Computed values

CCSD(T)//ωB97X-D3(BJ) run on gas-phase dissociative electron attachment e⁻ + SiCpMe2 → SiCpMe + CH3⁻ (remark: not checked against measurements) finished: 0 K thermochemical threshold energy = 2.09 eV